DFT results

pristine α-Al2O3(0001), N atom (in C9H24HfN3; bonded to 2 C and Hf, and to Al of the surface; one of 2 alike) of the adsorbed product of the step Hf(NEtMe)4 → Hf(NEtMe)3* + NEtMe*, 0.73 nm⁻² coverage; r²SCAN ΔSCF on r²SCAN+rVV10 geometries (remark: not checked against measurements; the product may have lower forms); ΔBE(N 1s) relative to N bonded to 2 C and 1 Hf in Hf(NEtMe)4(g): 0.76 eV; initial-state contribution to the N 1s core-level shift relative to N bonded to 2 C and Hf in gas-phase Hf(NEtMe)4: 1.38 eV; contribution of final-state effects to the N 1s XPS shift relative to nitrogen bonded to 2 C and Hf in gaseous tetrakis(ethylmethylamido)hafnium: -0.62 eV